Computed values

crystal; space group; system; theory; remark; result
NbRuPtAl intermetallic; I-4m2, tetragonal; -; PBEsol; -; bulk modulus B_0 238 GPa
TaNb2N; Cmmm; on the lattice of TaCr2N; PBEsol; without LO-TO splitting; maximum zone-center phonon frequency (no LO-TO splitting) 845 cm-1